Computed values

substitutional Ti on the Si site at the Si-terminated CoSi₂(111)/Ru(0001) coincidence interface (interfacial solute density of one atom per 0.86 nm², 7:13 surface cells in coincidence at 5.2°, ruthenium layer strained by 2% and 2%) was studied in DFT-PBEsol (remark: the same calculation in r2SCAN missed its lab check; an idealized interface, with no sites tried inside the Ru; the conductor would break within itself first), where its ΔW_sep per solute atom (Rice-Wang), solute on the Ru fracture surface, negative for embrittlement equals 2.05 eV.